Calculated properties

* Na4 O4 Sn1 [P-1]: PBE+D3(BJ) (remark: doubtful) hole eff. mass (directional harmonic avg.) 6.914 m_0